{"formula": "olivine-type LiInGeO₄", "xc": "r2SCAN+rVV10", "density-of-states mass of the electrons [mₑ]": 0.34, "electron mass in the lightest direction [mₑ]": 0.32, "electron mass in the heaviest direction [mₑ]": 0.36, "electrons' distance to the next band at their edge [eV]": 2.05, "density-of-states mass of the holes [mₑ]": 4.56, "hole mass in the lightest direction [mₑ]": 0.92}